Formula, Space group, Theory, Theoretical energy gap [eV]
K3P7, R3m, HSE06, 2.92
rhombohedral CsMn4F12, R3, PBE, 0.43